Calculated properties

formula, space group, case, functional, remark, result
Cs2NaScH6, Fm-3m, "(110) surface, 9.4 Å film", DFT (r2SCAN), -, E_vac − E_CBM 2.11 eV
Mn4FePtNi4, P4/m, -, DFT-PBEsol, -, D(E) averaged from about 0.2 eV below to about 0.2 eV above EF 0.785 states/eV per atom; spin polarization near EF -47.20 %; polycrystalline shear modulus in the Voigt-Reuss-Hill approximation 61.74 GPa; VRH Young's modulus 165.7 GPa; elastic stiffness coefficient c11 270.0 GPa; elastic stiffness coefficient c12 110.0 GPa
MgYCu, C2/m, "Cd substituting for Mg, 1 in 12", PET-OMAD-S (machine-learned potential), -, energy of substitution -0.41 eV
Ta2AlC, Cmcm, -, SOGGA, -, D(E) averaged from about 0.4 eV below to about 0.4 eV above EF 0.335 states/eV per atom
SrGaSiH, "P3m1, no. 156", "(112̄0)-oriented surface, film thickness 4.2 Å", hybrid DFT (HSE06), -, ionization potential (IP) 4.06 eV
Ca₆SeTe₅, "C2/m, no. 12", "iodine on the tellurium site (I_Te) (site 1 of 3), substitution level 1/20", hybrid DFT (HSE06), doubtful, energy of substitution 1.11 eV
BaH₄O₂Br₂, "C2/c, no. 15", -, hybrid DFT (HSE06), -, computed largest spacing between adjacent energy levels near the Fermi level 5.670 eV; computed energy of the lowest unoccupied state relative to the highest occupied state 5.670 eV
CaAl₂Si₂, "P6₃/mmc, no. 194", "neutral missing calcium atom (v_Ca), calculated in a cell of 30 atoms", DFT-PBEsol, -, D(E) averaged from about 0.4 eV below to about 0.4 eV above EF 0.268 states/eV per atom
Na2HgF4, C2/m, "(010) surface, 6.8 Å film", DFT (r2SCAN), -, ionization potential (IP) 6.93 eV
WRu₆Al₅, "Cmmm, no. 65", "(010)-oriented surface, film thickness 19.0 Å", r2SCAN+SOC, -, D(E) averaged from about 0.2 eV below to about 0.2 eV above EF 0.526 states/eV per atom
Fe₅WSi₄, -, "film with its surfaces parallel to the (110) planes, approximately 8 Å thick, indexed in the ordered unit cell, with Co on the outermost Fe sites", BEEF-vdW, -, D(E) averaged from about 0.2 eV below to about 0.2 eV above EF 0.607 states/eV per atom
La₃Pt₂NiIn₃, "P6̄2m, no. 189", "(101̄0)-oriented surface, film thickness 19.7 Å", DFT (r2SCAN), -, surface formation energy 1.17 J m-2
Mg₁₄YMn, "P6̄m2, no. 187", "neutral manganese-on-magnesium antisite defect (Mn_Mg) (next to 12 Mg), 32-atom supercell, referenced to the pure elements", DFT (r2SCAN), doubtful: it includes the strain energy of another functional's geometry, energy of formation 0.36 eV
WCr₅, "C2/m, no. 12", -, PET-OMat-S (machine-learned potential), without LO-TO splitting, highest Γ-point phonon frequency 342 cm⁻¹
Sc₅As₄S, "I4/m, no. 87", -, HISS, -, D(E) averaged from about 0.2 eV below to about 0.2 eV above EF 0.165 states/eV per atom
Sc₃Zn₂Ga, "P3̄m1, no. 164", -, DFT-PBEsol, -, E_form -0.49 eV atom⁻¹
CaY2Pd, P4/mmm, "neutral Pd vacancy, 32-atom cell, from the pure elements", optB88-vdW, doubtful: it includes the strain energy of another functional's geometry, energy of formation 2.40 eV
BiSbOS₂, "Cmc2₁, no. 36", -, MACE-MPA-0 (machine-learned potential), -, E_form -0.65 eV atom⁻¹
bismuth vanadium tetraoxide, "C2, no. 5", "(100)-oriented surface, film thickness 12.6 Å", AM05, -, computed band gap 2.73 eV
SrMg₅Bi₄, "P3̄m1, no. 164", "neutral missing magnesium atom (v_Mg) (6-fold site), 40-atom supercell, referenced to the pure elements", r2SCAN+D3(BJ), doubtful: it includes the strain energy of another functional's geometry, energy of formation 1.64 eV
YC₃O₆H₃, "R3m, no. 160", "nitrogen on the oxygen site (N_O) (2-fold site), substitution level 1/12", HSE12, -, computed largest spacing between adjacent energy levels near the Fermi level 3.988 eV; computed energy of the lowest unoccupied state relative to the highest occupied state 3.988 eV; total spin moment ms of the cell 1 Bohr magnetons; highest spin magnetic moment among all atomic sites 0.444 Bohr magnetons
Ga4AlP3As2, R3m, -, DFT (r2SCAN), -, hole effective mass mh* harmonically averaged over directions 0.200 m0
SnPS₃, "R3̄, no. 148", "two-dimensional (2D) nanosheet, layer number N = 1", DFT (LDA), -, ionization potential (IP) 6.00 eV
Mg₂Au₄Sn, "C2/m, no. 12", "neutral missing tin atom (v_Sn), calculated in a cell of 42 atoms", DFT-PBEsol, -, D(E) averaged from about 0.4 eV below to about 0.4 eV above EF 0.309 states/eV per atom
γ-titanium monoaluminide, -, "indium on the titanium site (In_Ti), substitution level 1/16", DFT-PBEsol, -, energy of substitution 1.01 eV
Cs₄Mg₂Cd₂Sb₃As, "Fmm2, no. 42", -, DFT-PBEsol, -, E_form -0.52 eV atom⁻¹
Hf₄ZrN₄, "I4/m, no. 87", "titanium on the hafnium site (Ti_Hf), substitution level 1/16", PET-MAD-S 1.6 (machine-learned potential), -, energy of substitution -0.08 eV
Mg6Bi2N, Fm-3m, "(111) surface, 15.6 Å film", DFT (r2SCAN), -, surface formation energy 0.52 J m-2
Pt₂Ga₂Al, "P3̄m1, no. 164", "tin on the gallium site (Sn_Ga), substitution level 1/18", DFT (r2SCAN), -, "a-axis lattice constant 4.263 Å; c 5.191 Å; ⟨dNN⟩ (dopant site, 11-fold coordination) 2.897 Å; change in average atomic volume 1.061 %"
Cd₂MnNbO₆, "C2, no. 5", -, DFT-PBEsol, not the ground state, electron effective mass m* 0.64 m0
BaNiGe, "Cmce, no. 64", -, DFT-PBEsol, without LO-TO splitting, highest Γ-point phonon frequency 338 cm⁻¹
Ca₃Ni₂Zn₂Sb₄, "P3̄m1, no. 164", "mercury on the zinc site (Hg_Zn), substitution level 1/6", PET-MAD-S 1.6 (machine-learned potential), -, energy of substitution 0.79 eV